First-principles data

MoSeTe (space group P1) by TM (remark: doubtful: it includes the strain energy of another functional's geometry) => energy of formation -0.46 eV per atom
Nb4Ir3Rh (space group #47) by HSE => energy of formation -0.63 eV per atom
La2FeO4 (space group #139) by MS1 (remark: doubtful: it includes the strain energy of another functional's geometry) => energy of formation -2.80 eV per atom
Cu4In3Sn3 (space group #156) by DFT-LDA (remark: doubtful: it includes the strain energy of another functional's geometry) => energy of formation -0.01 eV per atom
FeCoNi2 (space group #44) by GGA-PBEsol => energy of formation -0.01 eV per atom
CdZn6Se7 (space group R3m) by HSE => energy of formation -0.85 eV per atom
Ta2Pt2GeSi (space group Pmc21) by r²SCAN => energy of formation -0.60 eV per atom
TiCr2RuC2 (space group #194) by GGA-PBEsol => energy of formation -0.31 eV per atom
Ni3Tl2Se2 (space group #166) by GGA-PBEsol => energy of formation -0.23 eV per atom
TaTi3Bi2P2 (space group #156) by RPA@r²SCAN => energy of formation -0.68 eV per atom
Sn3S4Te2 (space group #156) by HSE06+D3(BJ) (remark: doubtful: it includes the strain energy of another functional's geometry) => energy of formation -0.12 eV per atom
Y3Sc3C2 (space group C2/m), C2/m order with 50% unlike pairs by r²SCAN+SOC => energy of formation -0.34 eV per atom